## NH₄AlCl₄ (#88)
r2SCAN+rVV10 results
nearest neighbours (N–H): 1.02 Å
nearest neighbours (Al–Cl): 2.15 Å

## Rb₃PuV₂O₈ (#164)
r2SCAN results
nearest neighbours (V–O): 1.65 Å
nearest neighbours (Pu–O): 2.33 Å
nearest neighbours (Rb–O): 2.72 Å